Computed values

| Formula | Space group | Case | Functional | Remark | Result |
|---|---|---|---|---|---|
| Ta | Im3̄m | vacancy-mediated jump of one Co solute atom into an adjacent vacant Ta site, 2.86 Å jump with fractional vector 0.5, 0.5, 0.5 | r²SCAN + a wind-force scattering model | this method missed its lab check; rough, as its electronic state may switch along the path; its sign is often wrong in transition metals | electromigration wind-force coefficient K, Z*_wind × ρ, with j parallel to the jump vector (negative = force in the direction of electron flow) 72 micro-ohm cm |
| (0001)-oriented β-Si₃N₄ covered by OH and NH species at respective areal densities of 6.0 and 6.0 per nm² | - | etch step (*N)2(*NH)Si(OH) + HF(g) → (*N)(*NH)SiF(OH) + *NH (HF breaking the Si-N back bond (to *N), with a neighbouring group of the surface as the proton's relay), 1.50 nm² cell | HSE06-D3(BJ)//r²SCAN+rVV10 | one edge is a state of the slab's back; the surface is metastable, as it has a lower form | calculated Eg of the thin slab before reaction, surface states included 5.02 eV; slab valence band maximum (VBM) including surface states, relative to vacuum, before reaction -7.26 eV; E_LUMO − E_vac of the slab before reaction -2.24 eV; calculated bandgap of the thin slab with surface states in the adsorbed-product configuration 5.03 eV |